Formula, Symmetry, Theory, Formation energy from the elements [eV atom⁻¹]
Ta₂MoWS₃Se₅, No. 8, rev-vdW-DF2, -0.85